[r2SCAN+rVV10] a single S adatom on Al(100): nearest-neighbor Al distance at the lowest-energy site = 2.27 angstrom, vertical distance above the outermost atom of the clean surface, at the minimum-energy site = 1.49 angstrom, absolute value of the Hirshfeld-projected spin moment on the adatom, most stable site = 0.00 μ_B